formula	space group	system	measured	functional	remark	result
Pt2SSe2Te	Pm	Sb substituting for Te, 1 in 4	-	optB88-vdW	doubtful: it relaxed to a cell whose proportions differ from the given one's by over 8%	electronic DOS in a window of about ±0.4 eV centered on the Fermi energy 0.262 states/eV per atom
CuPt-type GaAs0.5Sb0.5	-	sulfur replacing arsenic (S_As), 1 out of 7	-	PBE+D3	doubtful	electronic DOS in a window of about ±0.4 eV centered on the Fermi energy 0.117 states/eV per atom
η-TiNi3	-	-	-	PBEsol	-	electronic DOS in a window of about ±0.4 eV centered on the Fermi energy 0.287 states/eV per atom
ordered Hf0.5Ti0.5S0.5Se1.5	P3m1, no. 156	arsenic replacing selenium (As_Se) (site 3 of 3), 1 out of 12	-	r2SCAN+rVV10	-	electronic DOS in a window of about ±0.4 eV centered on the Fermi energy 0.177 states/eV per atom
intermetallic TaCoW2	F-43m, no. 216	-	-	LDA	not the ground state	electronic DOS in a window of about ±0.4 eV centered on the Fermi energy 0.938 states/eV per atom; spin polarization near the Fermi level -5.66 %; maximum site-projected spin moment 1.037 μB
Pd1 S1 Se1	P2_13, no. 198	-	-	r2SCAN	doubtful: the average over energy may be far from the value at the Fermi level itself, and can even change the other way	electronic DOS in a window of about ±0.4 eV centered on the Fermi energy 0.536 states/eV per atom
As1 Ga1 In1 N1	P3m1, no. 156	-	-	PBEsol	-	electronic DOS in a window of about ±0.4 eV centered on the Fermi energy 0.089 states/eV per atom
C1 Ge1 Si2	Pmn2_1, no. 31	neutral silicon vacancy (V_Si) (4-fold site), 32-atom supercell	-	PBE	-	electronic DOS in a window of about ±0.4 eV centered on the Fermi energy 0.109 states/eV per atom
intermetallic Be4CuCd	F-43m, no. 216	neutral beryllium vacancy (V_Be), 24-atom supercell	-	WC	doubtful	electronic DOS in a window of about ±0.4 eV centered on the Fermi energy 0.143 states/eV per atom
HfTi4Se10	P-3m1	Ta substituting for Ti (site 2 of 2), 1 in 12	-	PBE+D3(BJ)	-	electronic DOS in a window of about ±0.4 eV centered on the Fermi energy 0.325 states/eV per atom
hafnium zirconium titanium nitride (HfZrTiN3)	P3m1, no. 156	vanadium replacing titanium, (0001)-oriented, in-plane biaxial strain of +3%, 1 of 4 sites doped	-	PBEsol	-	electronic DOS in a window of about ±0.4 eV centered on the Fermi energy 0.385 states/eV per atom
ordered Zr0.5Ti0.5SSe	P-3m1, no. 164	neutral zirconium vacancy (V_Zr), 24-atom supercell	-	r2SCAN+rVV10	-	electronic DOS in a window of about ±0.4 eV centered on the Fermi energy 0.461 states/eV per atom
AlB2-type ZrB2	P6/mmm	-	-	PBE	-	electronic DOS in a window of about ±0.4 eV centered on the Fermi energy 0.092 states/eV per atom
InAuAl2P4	Pmm2	neutral P-on-Au antisite, 32-atom cell	-	PBEsol	-	electronic DOS in a window of about ±0.4 eV centered on the Fermi energy 0.252 states/eV per atom
gold beryllium antimonide (AuBeSb)	Cmc2_1, no. 36	mercury replacing gold (Hg_Au), 1 out of 8	-	LDA	-	electronic DOS in a window of about ±0.4 eV centered on the Fermi energy 0.209 states/eV per atom
C2 Si1 Ta1	R3m, no. 160	neutral tantalum vacancy (V_Ta), 28-atom supercell	-	optB88-vdW	-	electronic DOS in a window of about ±0.4 eV centered on the Fermi energy 0.254 states/eV per atom
inverse Heusler Mn2CoGe	F-43m	-	-	PBEsol	doubtful	electronic DOS in a window of about ±0.4 eV centered on the Fermi energy 0.781 states/eV per atom; spin polarization near the Fermi level 63.20 %; maximum site-projected spin moment 2.611 μB
9R Li(11-20) slab	-	6.1 Å thick film	-	r2SCAN	-	electronic DOS in a window of about ±0.4 eV centered on the Fermi energy 0.525 states/eV per atom
Hf2SSeTe2	Cm	-	-	LDA	-	electronic DOS in a window of about ±0.4 eV centered on the Fermi energy 0.192 states/eV per atom
intermetallic RuNiCu2Al4	Cmmm, no. 65	palladium replacing copper (Pd_Cu), Pd doping level: 12.5%	-	PBE	-	electronic DOS in a window of about ±0.4 eV centered on the Fermi energy 0.379 states/eV per atom
Fe	I4/mmm	-	Fe (γ (fcc), Fm-3m): ordered moment 0.7 μB (for Fe, approximate, metastable γ-Fe at low temperature)	RPBE	-	electronic DOS in a window of about ±0.4 eV centered on the Fermi energy 1.230 states/eV per atom; maximum site-projected spin moment 1.597 μB
copper oxide (CuO)	P4_2/mmc, no. 131	neutral copper vacancy (V_Cu), 32-atom supercell	-	PBE	-	electronic DOS in a window of about ±0.4 eV centered on the Fermi energy 0.527 states/eV per atom
Ge1 Ni1 Pd3 Pt2 Si2	Pm, no. 6	-	-	PBEsol	-	electronic DOS in a window of about ±0.4 eV centered on the Fermi energy 0.247 states/eV per atom; energy of mixing ΔE_mix (reference states: Pd3Pt2NiGe3 and Pd3Pt2NiSi3, both in space group Pm) -12.72 meV per atom
hexagonal WC	P-6m2, no. 187	-	-	r2SCAN+rVV10	-	electronic DOS in a window of about ±0.4 eV centered on the Fermi energy 0.134 states/eV per atom
rocksalt AlAs	-	-	-	SCAN	-	electronic DOS in a window of about ±0.4 eV centered on the Fermi energy 0.336 states/eV per atom
C1 Ge2 Si2 Sn1	P1, no. 1	-	-	r2SCAN	-	electronic DOS in a window of about ±0.4 eV centered on the Fermi energy 0.124 states/eV per atom
orthorhombic PtSi	Pnma, no. 62	aluminum replacing silicon (Al_Si), Al doping level: 6.25%	-	PBEsol	-	electronic DOS in a window of about ±0.4 eV centered on the Fermi energy 0.226 states/eV per atom
ordered Si1.5Ge0.5C	Pmm2, no. 25	neutral carbon vacancy (V_C) (site 2 of 3), 24-atom supercell	-	LDA	-	electronic DOS in a window of about ±0.4 eV centered on the Fermi energy 0.196 states/eV per atom
intermetallic TiCo	R-3m, no. 166	-	-	PBEsol	-	electronic DOS in a window of about ±0.4 eV centered on the Fermi energy 1.121 states/eV per atom
Si3Ge5	P1	-	-	TPSS	-	electronic DOS in a window of about ±0.4 eV centered on the Fermi energy 0.151 states/eV per atom
Ta3NbS8	-	As substituting for S (next to 1 Nb and 2 Ta) in a sheet, 1 in 24	-	r2SCAN	-	electronic DOS in a window of about ±0.4 eV centered on the Fermi energy 0.548 states/eV per atom
W2Mo3Si3	Ibam	-	-	PBE	-	electronic DOS in a window of about ±0.4 eV centered on the Fermi energy 0.595 states/eV per atom